With r2SCAN meta-GGA, we obtain for Al impurity at the Σ9 (114)[1-10] symmetric tilt grain boundary in face-centered cubic Cu (preferred segregation site, areal solute density 1/1.08 nm⁻²) a d_min(Al-Cu) at the Al solute of 2.55 Å, a Bader charge of solute Al of 1.46 e and an Al solute Voronoi volume of 12.8 Å³.